SrTcH₉ (No. 194)
functional: r²SCAN shifted to the HSE06 gap
threshold energy for direct absorption of 1 per micrometer: 4.93 eV
theoretical absorption threshold measured from the band-gap energy: 0.64 eV
threshold energy for direct absorption of 10 per micrometer: 5.49 eV
589 nm absorption coefficient due to k-conserving transitions: 0.00 per μm
ideal solar cell efficiency for a 0.5 μm thick absorber with direct absorption only: 0.0 %

K₂HgCl₂F₂ (No. 55)
functional: r²SCAN shifted to the HSE06 gap
threshold energy for direct absorption of 1 per micrometer: 4.77 eV
theoretical absorption threshold measured from the band-gap energy: 0.86 eV
threshold energy for direct absorption of 10 per micrometer: 5.26 eV
589 nm absorption coefficient due to k-conserving transitions: 0.00 per μm
ideal solar cell efficiency for a 0.5 μm thick absorber with direct absorption only: 0.0 %

potassium magnesium carbonate (No. 166)
functional: r²SCAN shifted to the HSE06 gap
threshold energy for direct absorption of 1 per micrometer: 7.61 eV
theoretical absorption threshold measured from the band-gap energy: 1.43 eV
threshold energy for direct absorption of 10 per micrometer: 8.40 eV
589 nm absorption coefficient due to k-conserving transitions: 0.00 per μm
ideal solar cell efficiency for a 0.5 μm thick absorber with direct absorption only: 0.0 %

Ag3ReCl7 (Cm)
functional: r²SCAN+rVV10 shifted to the HSE06 gap
threshold energy for direct absorption of 1 per micrometer: 2.78 eV
theoretical absorption threshold measured from the band-gap energy: 0.14 eV
threshold energy for direct absorption of 10 per micrometer: 3.13 eV
589 nm absorption coefficient due to k-conserving transitions: 0.00 per μm
ideal solar cell efficiency for a 0.5 μm thick absorber with direct absorption only: 6.9 %

Na₂TlAg₃Cl₆ (No. 12)
functional: r²SCAN+rVV10 shifted to the HSE06 gap
threshold energy for direct absorption of 1 per micrometer: 3.97 eV
theoretical absorption threshold measured from the band-gap energy: 0.47 eV
threshold energy for direct absorption of 10 per micrometer: 4.41 eV
589 nm absorption coefficient due to k-conserving transitions: 0.00 per μm
ideal solar cell efficiency for a 0.5 μm thick absorber with direct absorption only: 0.0 %

indium fluoride (No. 167)
functional: r²SCAN shifted to the HSE06 gap
threshold energy for direct absorption of 1 per micrometer: 6.71 eV
theoretical absorption threshold measured from the band-gap energy: 0.26 eV
threshold energy for direct absorption of 10 per micrometer: 7.21 eV
589 nm absorption coefficient due to k-conserving transitions: 0.00 per μm
ideal solar cell efficiency for a 0.5 μm thick absorber with direct absorption only: 0.0 %

Zn₂FeCr₃O₈ (No. 166)
functional: r²SCAN+U shifted to the HSE06 gap
threshold energy for direct absorption of 1 per micrometer: 3.49 eV
theoretical absorption threshold measured from the band-gap energy: 0.11 eV
threshold energy for direct absorption of 10 per micrometer: 4.54 eV
589 nm absorption coefficient due to k-conserving transitions: 0.00 per μm
ideal solar cell efficiency for a 0.5 μm thick absorber with direct absorption only: 1.3 %

Sr2CaPbSe4 (P2/m)
functional: r²SCAN+rVV10 shifted to the HSE06 gap
threshold energy for direct absorption of 1 per micrometer: 3.09 eV
theoretical absorption threshold measured from the band-gap energy: 0.21 eV
threshold energy for direct absorption of 10 per micrometer: 3.63 eV
589 nm absorption coefficient due to k-conserving transitions: 0.00 per μm
ideal solar cell efficiency for a 0.5 μm thick absorber with direct absorption only: 3.6 %

PbBi₂F₈ (No. 12)
functional: r²SCAN shifted to the HSE06 gap with spin–orbit coupling
threshold energy for direct absorption of 1 per micrometer: 5.04 eV
theoretical absorption threshold measured from the band-gap energy: 0.14 eV
threshold energy for direct absorption of 10 per micrometer: 5.31 eV
589 nm absorption coefficient due to k-conserving transitions: 0.00 per μm
ideal solar cell efficiency for a 0.5 μm thick absorber with direct absorption only: 0.0 %

Cs4YF7 (C2/m)
functional: r²SCAN shifted to the HSE06 gap
threshold energy for direct absorption of 1 per micrometer: 7.20 eV
theoretical absorption threshold measured from the band-gap energy: 0.28 eV
threshold energy for direct absorption of 10 per micrometer: 8.75 eV
589 nm absorption coefficient due to k-conserving transitions: 0.00 per μm
ideal solar cell efficiency for a 0.5 μm thick absorber with direct absorption only: 0.0 %

sodium manganese pyrophosphate (No. 2)
functional: r²SCAN+U shifted to the HSE06 gap
threshold energy for direct absorption of 1 per micrometer: 6.23 eV
theoretical absorption threshold measured from the band-gap energy: 0.96 eV
threshold energy for direct absorption of 10 per micrometer: 7.52 eV
589 nm absorption coefficient due to k-conserving transitions: 0.00 per μm
ideal solar cell efficiency for a 0.5 μm thick absorber with direct absorption only: 0.0 %

CoP₃O₉ (No. 56)
functional: r²SCAN+U shifted to the HSE06 gap
threshold energy for direct absorption of 1 per micrometer: 3.30 eV
theoretical absorption threshold measured from the band-gap energy: 0.02 eV
threshold energy for direct absorption of 10 per micrometer: 3.37 eV
589 nm absorption coefficient due to k-conserving transitions: 0.00 per μm
ideal solar cell efficiency for a 0.5 μm thick absorber with direct absorption only: 2.3 %

Rb₄U₅O₁₆Cl₂ (No. 14)
functional: r²SCAN shifted to the HSE06 gap with spin–orbit coupling
threshold energy for direct absorption of 1 per micrometer: 3.63 eV
theoretical absorption threshold measured from the band-gap energy: 0.50 eV
threshold energy for direct absorption of 10 per micrometer: 4.05 eV
589 nm absorption coefficient due to k-conserving transitions: 0.00 per μm
ideal solar cell efficiency for a 0.5 μm thick absorber with direct absorption only: 1.2 %

HgGeS₃ (No. 2)
functional: r²SCAN+rVV10 shifted to the HSE06 gap
threshold energy for direct absorption of 1 per micrometer: 3.02 eV
theoretical absorption threshold measured from the band-gap energy: 0.16 eV
threshold energy for direct absorption of 10 per micrometer: 3.45 eV
589 nm absorption coefficient due to k-conserving transitions: 0.00 per μm
ideal solar cell efficiency for a 0.5 μm thick absorber with direct absorption only: 4.5 %

NaMgMnBr₅ (No. 15)
functional: r²SCAN+U+rVV10 shifted to the HSE06 gap
threshold energy for direct absorption of 1 per micrometer: 4.80 eV
theoretical absorption threshold measured from the band-gap energy: 0.10 eV
threshold energy for direct absorption of 10 per micrometer: 5.29 eV
589 nm absorption coefficient due to k-conserving transitions: 0.00 per μm
ideal solar cell efficiency for a 0.5 μm thick absorber with direct absorption only: 0.0 %

C4H14Na2O9S4 (Pc)
functional: r²SCAN+rVV10 shifted to the HSE06 gap
threshold energy for direct absorption of 1 per micrometer: 5.36 eV
theoretical absorption threshold measured from the band-gap energy: 0.01 eV
threshold energy for direct absorption of 10 per micrometer: 6.59 eV
589 nm absorption coefficient due to k-conserving transitions: 0.00 per μm
ideal solar cell efficiency for a 0.5 μm thick absorber with direct absorption only: 0.0 %

C₁₄H₁₅ClN₂O (No. 2)
functional: r²SCAN+rVV10 shifted to the HSE06 gap
threshold energy for direct absorption of 1 per micrometer: 2.89 eV
theoretical absorption threshold measured from the band-gap energy: 0.03 eV
threshold energy for direct absorption of 10 per micrometer: 2.90 eV
589 nm absorption coefficient due to k-conserving transitions: 0.00 per μm
ideal solar cell efficiency for a 0.5 μm thick absorber with direct absorption only: 4.8 %

NiFeSi₂O₆ (No. 15)
functional: r²SCAN+U shifted to the HSE06 gap
threshold energy for direct absorption of 1 per micrometer: 4.09 eV
theoretical absorption threshold measured from the band-gap energy: 0.23 eV
threshold energy for direct absorption of 10 per micrometer: 6.08 eV
589 nm absorption coefficient due to k-conserving transitions: 0.00 per μm
ideal solar cell efficiency for a 0.5 μm thick absorber with direct absorption only: 0.0 %

FeAlTeO6 (P-31c)
functional: r²SCAN+U shifted to the HSE06 gap
threshold energy for direct absorption of 1 per micrometer: 3.59 eV
theoretical absorption threshold measured from the band-gap energy: 0.12 eV
threshold energy for direct absorption of 10 per micrometer: 3.73 eV
589 nm absorption coefficient due to k-conserving transitions: 0.00 per μm
ideal solar cell efficiency for a 0.5 μm thick absorber with direct absorption only: 1.0 %

LiPaO3 (Pnma)
functional: r²SCAN shifted to the HSE06 gap
threshold energy for direct absorption of 1 per micrometer: 4.48 eV
theoretical absorption threshold measured from the band-gap energy: 0.08 eV
threshold energy for direct absorption of 10 per micrometer: 4.58 eV
589 nm absorption coefficient due to k-conserving transitions: 0.00 per μm
ideal solar cell efficiency for a 0.5 μm thick absorber with direct absorption only: 0.0 %

Na₃PtRh₃O₈ (No. 166)
functional: r²SCAN shifted to the HSE06 gap
threshold energy for direct absorption of 1 per micrometer: 3.20 eV
theoretical absorption threshold measured from the band-gap energy: 0.05 eV
threshold energy for direct absorption of 10 per micrometer: 3.72 eV
589 nm absorption coefficient due to k-conserving transitions: 0.00 per μm
ideal solar cell efficiency for a 0.5 μm thick absorber with direct absorption only: 2.6 %

C₁₅H₁₅F₃N₄O₂ (No. 2)
functional: r²SCAN+rVV10 shifted to the HSE06 gap
threshold energy for direct absorption of 1 per micrometer: 3.37 eV
theoretical absorption threshold measured from the band-gap energy: 0.02 eV
threshold energy for direct absorption of 10 per micrometer: 3.38 eV
589 nm absorption coefficient due to k-conserving transitions: 0.00 per μm
ideal solar cell efficiency for a 0.5 μm thick absorber with direct absorption only: 1.9 %

C₁₂H₁₂BIN₈Pb (No. 2)
functional: r²SCAN+rVV10 shifted to the HSE06 gap
threshold energy for direct absorption of 1 per micrometer: 4.65 eV
theoretical absorption threshold measured from the band-gap energy: 0.13 eV
threshold energy for direct absorption of 10 per micrometer: 4.89 eV
589 nm absorption coefficient due to k-conserving transitions: 0.00 per μm
ideal solar cell efficiency for a 0.5 μm thick absorber with direct absorption only: 0.0 %

Li₃DySe₃ (No. 148)
functional: r²SCAN shifted to the HSE06 gap
remark: 4f levels left out
threshold energy for direct absorption of 1 per micrometer: 3.81 eV
theoretical absorption threshold measured from the band-gap energy: 0.40 eV
threshold energy for direct absorption of 10 per micrometer: 4.10 eV
589 nm absorption coefficient due to k-conserving transitions: 0.00 per μm
ideal solar cell efficiency for a 0.5 μm thick absorber with direct absorption only: 0.2 %

MgGe(SO₄)₃ (No. 161)
functional: r²SCAN shifted to the HSE06 gap
threshold energy for direct absorption of 1 per micrometer: 5.48 eV
theoretical absorption threshold measured from the band-gap energy: 0.62 eV
threshold energy for direct absorption of 10 per micrometer: 7.20 eV
589 nm absorption coefficient due to k-conserving transitions: 0.00 per μm
ideal solar cell efficiency for a 0.5 μm thick absorber with direct absorption only: 0.0 %

KNa₂AlO₃ (No. 62)
functional: r²SCAN shifted to the HSE06 gap
threshold energy for direct absorption of 1 per micrometer: 5.03 eV
theoretical absorption threshold measured from the band-gap energy: 0.20 eV
threshold energy for direct absorption of 10 per micrometer: 6.09 eV
589 nm absorption coefficient due to k-conserving transitions: 0.00 per μm
ideal solar cell efficiency for a 0.5 μm thick absorber with direct absorption only: 0.0 %

Na5NpO6 (C2/m)
functional: r²SCAN shifted to the HSE06 gap
threshold energy for direct absorption of 1 per micrometer: 3.31 eV
theoretical absorption threshold measured from the band-gap energy: 0.06 eV
threshold energy for direct absorption of 10 per micrometer: 4.40 eV
589 nm absorption coefficient due to k-conserving transitions: 0.00 per μm
ideal solar cell efficiency for a 0.5 μm thick absorber with direct absorption only: 1.7 %

NaLiSeO₄ (No. 82)
functional: r²SCAN shifted to the HSE06 gap
threshold energy for direct absorption of 1 per micrometer: 6.83 eV
theoretical absorption threshold measured from the band-gap energy: 0.66 eV
threshold energy for direct absorption of 10 per micrometer: 7.19 eV
589 nm absorption coefficient due to k-conserving transitions: 0.00 per μm
ideal solar cell efficiency for a 0.5 μm thick absorber with direct absorption only: 0.0 %

lead germanate (No. 174)
functional: r²SCAN shifted to the HSE06 gap
threshold energy for direct absorption of 1 per micrometer: 3.46 eV
theoretical absorption threshold measured from the band-gap energy: 0.07 eV
threshold energy for direct absorption of 10 per micrometer: 4.64 eV
589 nm absorption coefficient due to k-conserving transitions: 0.00 per μm
ideal solar cell efficiency for a 0.5 μm thick absorber with direct absorption only: 1.0 %

FrMgGaF₆ (No. 74)
functional: r²SCAN shifted to the HSE06 gap
threshold energy for direct absorption of 1 per micrometer: 8.23 eV
theoretical absorption threshold measured from the band-gap energy: 0.23 eV
threshold energy for direct absorption of 10 per micrometer: 9.26 eV
589 nm absorption coefficient due to k-conserving transitions: 0.00 per μm
ideal solar cell efficiency for a 0.5 μm thick absorber with direct absorption only: 0.0 %

BaCuGaF₆ (No. 5)
functional: r²SCAN shifted to the HSE06 gap
threshold energy for direct absorption of 1 per micrometer: 3.79 eV
theoretical absorption threshold measured from the band-gap energy: 0.41 eV
threshold energy for direct absorption of 10 per micrometer: 6.41 eV
589 nm absorption coefficient due to k-conserving transitions: 0.00 per μm
ideal solar cell efficiency for a 0.5 μm thick absorber with direct absorption only: 0.5 %

Li₂GeV₂SiO₁₀ (No. 6)
functional: r²SCAN shifted to the HSE06 gap
threshold energy for direct absorption of 1 per micrometer: 3.99 eV
theoretical absorption threshold measured from the band-gap energy: 0.32 eV
threshold energy for direct absorption of 10 per micrometer: 4.09 eV
589 nm absorption coefficient due to k-conserving transitions: 0.00 per μm
ideal solar cell efficiency for a 0.5 μm thick absorber with direct absorption only: 0.0 %